Computed values

Fe(110) on AlF3(11−20) (rhombohedral trifluoride structure) by r²SCAN+rVV10 (remark: this method failed a lab check: a work of adhesion's change between two substrates) → W$_{sep}$ 0.59 J/m^2, W$_{adh}$ (upper limit 2 × metal surface energy) 0.59 J/m^2, θ$_{c}$ 142 °